First-principles data

Mg3AlP3 (P21/c) by r²SCAN -> magnetic moment 0.0 μ_B/atom
Li2ZnSb (Fm-3m) by r²SCAN -> magnetic moment 0.0 μ_B/atom
Ba2BiInSe5 (Cmc21, no. 36) by r2SCAN+rVV10 -> magnetic moment 0.0 μ_B/atom
Al3BC3 (P63/mmc, no. 194) by r²SCAN -> magnetic moment 0.0 μ_B/atom
chalcopyrite BeSiN2 (I-42d) by r²SCAN -> magnetic moment 0.0 μ_B/atom
Be2(PO4)I (R-3, no. 148) by r²SCAN -> magnetic moment 0.0 μ_B/atom
ordered Cs0.2Rb0.8F (I4/m, no. 87) by r²SCAN -> magnetic moment 0.0 μ_B/atom
ordered W0.5Mo0.5O3 (P-1, no. 2) by r2SCAN+rVV10 -> magnetic moment 0.0 μ_B/atom
BiBr3 (C2/m) by r2SCAN+D4 -> magnetic moment 0.0 μ_B/atom
lithium sulphate (Li2SO4) (I-42d, no. 122) by DFT-LDA -> magnetic moment 0.0 μ_B/atom
PbS2O6F2 (P-3, no. 147) by optB86b-vdW -> magnetic moment 0.0 μ_B/atom
NbGeSb (I4/mmm) by GGA-PBE -> magnetic moment 0.0 μ_B/atom